{"compound": "C4H11NO2", "space_group": "P2_1/c, no. 14", "system": "pressure: 3 GPa", "method": "r²SCAN-L", "mean electron effective mass [m_e]": 1.22}
{"compound": "MnFeRhGe (manganese iron rhodium germanide)", "space_group": "F-43m, no. 216", "system": "(111) plane strained biaxially by -2.4%, remaining dimensions unchanged", "method": "HSE06", "remark": "doubtful: the cells may be in different spin or electronic states, so their differences needn't come from the stated change", "net magnetic moment [μB/atom]": 1.54}
{"compound": "intermetallic CaAuGa6", "space_group": "P4/mmm, no. 123", "system": "pressure: 15 GPa", "method": "PET-OMat-S (machine-learned potential)", "volume [Å³/atom]": 17.0}
{"compound": "intermetallic Ir2NiCuAl4", "space_group": "Amm2, no. 38", "method": "LDA", "remark": "doubtful: it includes the strain energy of another functional's geometry", "formation energy [eV/atom]": -0.75}